DFT (PBEsol) predicts that SrBe2P2 in I4/mmm has an elastic tensor component C33 of 129.1 GPa, an elastic tensor component C44 of 29.45 GPa, a ν_VRH of 0.262, an aggregate compressional wave velocity V_P of 6.206 km/s, a v_t (polycrystal) of 3.522 km/s and an elastic-constant Debye temperature T_D of 459.6 K.
vdW-DF2 gives SrRuTeO6 in P312 (at 5 GPa) a net magnetic moment μ of 0.2 μB per atom.